amorphous SiO<sub>2</sub> with 4.1×10¹⁴ OH/cm², reaction O-H* + HfCpCl3 → O-HfCl3* + CpH (HfCpCl3 = trichloro(cyclopentadienyl)hafnium) at a full inhibitor layer of (dimethylamino)trimethylsilane (bound by SiMe3(NMe2) + H* → SiC3H9* + C2H7N; 2.8 per nm²), 1.45 nm² cell | optB88-vdW//r2SCAN+rVV10 (remark: not checked against measurements; a higher saddle may lie on the way; one patch of a glass that a learned potential made; the slab has a lower form) | transition-state energy (relative to the separated reactants): 2.09 eV | activation barrier (from the adsorbed state): 2.85 eV | shift of the transition-state energy by the inhibitor (inhibited less uninhibited surface, each at its best site): 2.17 eV
a-SiN:H with 20 at.% H (Si<sub>44</sub>N<sub>62</sub>H<sub>26</sub> model), reaction Si-N + H2S → Si-SH + H-N of one molecule with one Si-N bond, at one 1.75 Å bond picked as typical, with the attacked Si bonded to 4 N, and the leaving N to 3 Si at angles of 112° and 124° to the bond | PBE0-D3(BJ) on r2SCAN+rVV10 geometries (remark: barely checked against measurements; the glass is a bond-switching model; other bonds change too; probably about 0.2 eV too low, to judge by coupled cluster on molecules; the attacked bond doesn't fully break) | transition-state energy (relative to the free gas and the empty glass): 5.46 eV | activation barrier (from the molecule's lowest state beside the bond): 4.91 eV
amorphous Al<sub>2</sub>O<sub>3</sub> with 7.2×10¹⁴ OH/cm², reaction O-H* + Hf(MeCp)2Me(OMe) → O-Hf(MeCp)2(OMe)* + CH4 (Hf(MeCp)2Me(OMe) = methoxo(methyl)bis(methylcyclopentadienyl)hafnium), 2.22 nm² cell | HSE06-D3(BJ)//r2SCAN+rVV10 (remark: r2SCAN+rVV10 missed its lab check on barriers; one patch of a glass that a learned potential made; the slab has a lower form) | transition-state energy (relative to the separated reactants): -0.80 eV
amorphous Si<sub>2</sub>N<sub>2</sub>O with surface coverages of 1.7 nm⁻² for NH<sub>2</sub>, 3.4 nm⁻² for OH and 3.4 nm⁻² for NH, reaction O-H* + RuO4 → O-RuO3(OH)*, 1.18 nm² cell | HSE06-D3(BJ)//r2SCAN+rVV10 (remark: r2SCAN+rVV10 missed its lab check on barriers; its edge-sharing tetrahedra may be unusually reactive; its electronic state is in doubt; one patch of a glass that a learned potential made; the slab has a lower form) | transition-state energy (relative to the separated reactants): 0.82 eV
bare tungsten(110), reaction Mo(NtBu)2(NMe2)2 → Mo(NtBu)2(NMe2)* + NMe2* (Mo(NtBu)2(NMe2)2 = bis(tert-butylimido)bis(dimethylamido)molybdenum) at a full inhibitor layer of 3-hexyne (bound by hexyne → C6H9* + ½ H2; 3.4 per nm²), 1.48 nm² cell | rev-vdW-DF2//r2SCAN+rVV10 (remark: not checked against measurements; a higher saddle may lie on the way) | transition-state energy (relative to the separated reactants): 3.40 eV | shift of the transition-state energy by the inhibitor (inhibited less uninhibited surface, each at its best site): 8.15 eV
β-phase Si<sub>3</sub>N<sub>4</sub> (0001) surface functionalized with NH<sub>2</sub> at 6.0 groups/nm² and NH at 6.0 groups/nm², etch step (*N)2(*NH)GeF + HCl(g) → (*N)2GeClF···*NH2 (HCl adding across the Ge-N back bond (to *NH); Ge in place of the reacting Si atom), 1.50 nm² cell | HSE06-D3(BJ)//r2SCAN+rVV10 (remark: r2SCAN+rVV10 missed its lab check on barriers; a higher saddle may lie on the way) | transition-state energy (relative to the separated reactants): 0.24 eV | reverse barrier (from an intermediate): 0.99 eV
clean (100)-oriented TiN surface, reaction [C4H7O]* + Ru(tmm)(CO)3 → [C4H7O]Ru(tmm)(CO)2* + CO (Ru(tmm)(CO)3 = tricarbonyl(trimethylenemethane)ruthenium) at a full inhibitor layer of butanal (bound by butanal → C4H7O* + ½ H2; 5.6 per nm²), 1.78 nm² cell | rev-vdW-DF2//r2SCAN+rVV10 (remark: not checked against measurements; an unconfirmed saddle) | transition-state energy (relative to the separated reactants): 2.76 eV
bare Ru(0001), reaction Hf(MeCp)2Me(OMe) → Hf(MeCp)2(OMe)* + Me* (Hf(MeCp)2Me(OMe) = methoxo(methyl)bis(methylcyclopentadienyl)hafnium) at a full inhibitor layer of butanethiol (bound by BuSH → C4H9S* + ½ H2; 5.7 per nm²), 1.57 nm² cell | rev-vdW-DF2//r2SCAN+rVV10 (remark: not checked against measurements; a surface atom is drawn up, over an unknown barrier; from a constrained structure, not a true saddle; the inhibitors move aside, over an unknown barrier) | transition-state energy (relative to the separated reactants): 6.29 eV | activation barrier (from the adsorbed state): 6.82 eV | shift of the transition-state energy by the inhibitor (inhibited less uninhibited surface, each at its best site): 7.49 eV
fluorosilicate glass (SiOF) with 7% F (modelled as Si36F8O68), reaction Si-F + H2 → Si-H + HF of one molecule with one Si-F bond, lowest found in a search over such bonds | r2SCAN+rVV10 (remark: barely checked against measurements; the glass is a bond-switching model; probably about 0.2 eV too low, to judge by coupled cluster on molecules) | transition-state energy (relative to the free gas and the empty glass): 2.45 eV
amorphous HfO<sub>2</sub> with 6.7×10¹⁴ OH/cm², reaction O-[C6H15Si]* + HfCp(NMe2)3 → O-Hf(C5H5)(NMe2)2* + [C6H15Si]NMe2 (HfCp(NMe2)3 = (cyclopentadienyl)tris(dimethylamido)hafnium) at a full inhibitor layer of butyl(dimethylamino)dimethylsilane (bound by SiMe2(nBu)(NMe2) + H* → SiC6H15* + C2H7N; 2.5 per nm²), 1.19 nm² cell | optB88-vdW//r2SCAN+rVV10 (remark: not checked against measurements; from a constrained structure, not a true saddle; one patch of a glass that a learned potential made) | transition-state energy (relative to the separated reactants): 3.42 eV | activation barrier (from the adsorbed state): 4.48 eV
bare molybdenum(110), reaction Mo(cht)(CO)3 → Mo(cht)(CO)2* + CO* (Mo(cht)(CO)3 = tricarbonyl(cycloheptatriene)molybdenum) at a full inhibitor layer of pyridine (bound by pyridine → C5H4N* + ½ H2; 4.6 per nm²), less one molecule per cell,, 1.54 nm² cell | rev-vdW-DF2//r2SCAN+rVV10 (remark: not checked against measurements; from a constrained structure, not a true saddle; the inhibitors move aside, over an unknown barrier; the top may be a constrained point on the way into the layer) | transition-state energy (relative to the separated reactants): 0.92 eV | shift of the transition-state energy by the inhibitor (inhibited less uninhibited surface, each at its best site): 5.86 eV
Si(100)-(2×1) with Cl-Si-Si-Cl surface dimers (one Cl per dimer atom), reaction Cl* + Si2H6 → SiH3* + SiH3Cl, 1.18 nm² cell | ωB97M-V//r2SCAN+rVV10 (remark: r2SCAN+rVV10 missed its lab check on barriers; a higher saddle may lie on the way; the saddle covers only part of the step) | transition-state energy (relative to the separated reactants): 2.10 eV